Hf3Nb2C5 (No. 12), neutral vacancy on the C sublattice (site 2 of 3), simulation box of 30 atoms
functional: r2SCAN meta-GGA
electronic density of states near the Fermi level (within about 0.4 eV): 0.277 states/eV per atom

ZrNbSn4S6Se6 (No. 156)
functional: rSCAN
electronic density of states near the Fermi level (within about 0.4 eV): 0.138 states/eV per atom